First-principles data

formula; symmetry; experiment; theory; result
K4P2S6; No. 12; -; r²SCAN; "calculated density 1.93 g/cm^3; decomposition energy (negative if stable) 29 meV per atom; atomization energy per atom 3.42 eV atom⁻¹"
ScClF2; P4/mmm; -; r²SCAN; "calculated density 2.43 g/cm^3; decomposition energy (negative if stable) 28 meV per atom"
Sn4Au; No. 124; Sn4Au (η, PtSn4 type, Aea2): density = 9.2 g/cm³; GGA-PBE; "calculated density 8.55 g/cm^3; decomposition energy (negative if stable) 58 meV per atom; atomization energy per atom 3.17 eV atom⁻¹; DOS at E_F 0.46 per eV per atom"
triiodoborane; No. 176; density = 3.96 g/cm³ (298 K), cohesive energy = 2.38 eV per atom (heats of formation); r2SCAN+rVV10; "calculated density 4.28 g/cm^3; atomization energy per atom 2.73 eV atom⁻¹"
Nb4RbO5F; No. 123; -; r²SCAN; "calculated density 6.26 g/cm^3; decomposition energy (negative if stable) -27 meV per atom; atomization energy per atom 6.32 eV atom⁻¹; DOS at E_F 0.18 per eV per atom"
TlP2ON3; No. 46; -; r²SCAN; "calculated density 5.75 g/cm^3; decomposition energy (negative if stable) 2 meV per atom; atomization energy per atom 4.54 eV atom⁻¹"
InCa4Sb; No. 31; -; r²SCAN; "calculated density 3.38 g/cm^3; decomposition energy (negative if stable) 21 meV per atom; atomization energy per atom 2.97 eV atom⁻¹"
TaSb; No. 194; -; r2SCAN+rVV10; "calculated density 12.16 g/cm^3; atomization energy per atom 5.51 eV atom⁻¹; DOS at E_F 0.258 per eV per atom"
SnCs2As2; No. 72; -; r²SCAN; "calculated density 4.38 g/cm^3; decomposition energy (negative if stable) -52 meV per atom; atomization energy per atom 2.66 eV atom⁻¹"
CuNiLiSi; No. 216; -; r²SCAN; "calculated density 5.99 g/cm^3; decomposition energy (negative if stable) 25 meV per atom; atomization energy per atom 4.03 eV atom⁻¹; DOS at E_F 0.36 per eV per atom"
CaTl4F6; No. 167; -; r²SCAN; "calculated density 7.37 g/cm^3; decomposition energy (negative if stable) 80 meV per atom; atomization energy per atom 3.87 eV atom⁻¹"
AlSeCl; No. 14; AlSeCl (monoclinic, P21/m): density = 2.43 g/cm³; r2SCAN+rVV10; "calculated density 3.03 g/cm^3; decomposition energy (negative if stable) 3 meV per atom; atomization energy per atom 3.96 eV atom⁻¹"